DFT results

When the stannite Cu2ZnSiTe4(110) surface (terminated by Cu2Te2 over ZnSiTe2 and, on the other side, terminated by ZnSiTe2 over Cu2Te2) is calculated with r2SCAN+rVV10, the mean surface energy is 0.61 J/m² and the mean tensile surface stress averaged over directions is 0.7 N/m.